DFT results

## amorphous In-Ga-Zn oxide (In:Ga:Zn = 1:2:1), In atom (neighbours O at 2.03, 2.12, 2.14, 2.16, 2.26 and 2.59 Å; nearest metal Ga at 3.24 Å; 2.59 Å from the defect) at interstitial H (charge +1; as a hydroxyl; nearest metals In at 2.5 Å, Ga at 2.5 Å, In at 2.6 Å, Ga at 3.0 Å and Ga at 3.0 Å)
LAK on r2SCAN geometries results
remark: such values missed their lab check, which had only other elements; a learned potential made the glass; includes a lasting rearrangement of the glass
¹¹⁵In NQCC (C_Q): -273 MHz
ηQ: 0.55

## β-silicon nitride (P63/m, No. 176), substitutional hafnium impurity at the silicon site, atoms exchanged with reservoirs of the pure elements
HSE06 results
remark: a hybrid suits this metal reservoir poorly; not checked against measurements
defect formation energy at mid-gap: 0.57 eV
equilibrium charge state for a mid-gap Fermi level: 0.00 e
E_f(q = 0, EF = E_VBM): 0.57 eV
E_f(q = -1, EF = E_VBM): 5.30 eV
E_f(q = -2, EF = E_VBM): 10.31 eV
E_f(q = -4, EF = E_VBM): 21.36 eV

## aqueous cleavage of the Ge-Ge bond of GeH3-GeH3 (a cluster model of germanium) by HF, adduct-free direct pathway, 1 M etchant, 3 added explicit waters
DLPNO-CCSD(T)/CBS//B3LYP-D4 plus ωB97M-V/SMD solvation results
remark: this method missed its lab check; ωB97M-V's barriers for Ge and SiGe are far above those from measured etch rates
largest free energy barrier at 25 °C measured from the reactants or any preceding minimum: 171.9 kJ/mol
common logarithm of the transition-state theory (TST) rate per bond per second in 1 molar etchant at 25 °C: -17.3

## wurtzite AlN with 8.33% Zn and 4.17% Ta on the cation sublattice, zero stress, one Al42Zn4Ta2N48 special quasirandom structure (SQS)
r2SCAN+rVV10 results
remark: not checked against measurements
a-axis length: 3.131 Å
c lattice parameter: 5.009 Å